With r2SCAN+rVV10, we obtain for one He atom in MgSiO3 in the amorphous state (at one cell's lowest site, centred 2.52 Å from the nearest atom of the undisturbed glass, closest contact He to Mg 2.49 Å, at rest) (remark: a learned potential made the glass; bonds of the glass change) a Bader charge of He of -0.02 e, a largest displacement of an atom of the glass of 0.65 Å and a strain energy of the glass of -0.02 eV.
With r2SCAN+rVV10, we obtain for one He atom in Y2O3 in the amorphous state (at one cell's bottleneck, in a ring of 4 Y and 4 O atoms, centred 2.01 Å from the nearest atom of the undisturbed glass, closest contact He to O 2.20 Å, at the transition state) (remark: a learned potential made the glass) a Bader charge of He of -0.04 e, a largest displacement of an atom of the glass of 0.23 Å and a strain energy of the glass of 0.13 eV.
With r2SCAN, we obtain for the bound He–vacancy pair, with the vacancy on the W site, in WC [P-6m2] (He next to 6 C and 8 W) a Bader charge of He of -0.10 e and a Bader volume of He of 5.0 Å³.